Simulation summary

Task: estimate the r2SCAN result for Au4Ga3SbSr2 [P-4m2, tetragonal].
Answer: V/N 22.5 Å^3/atom

Task: estimate the r2SCAN+U result for Cu4PtO5 [P2/m].
Answer: V/N 11.2 Å^3/atom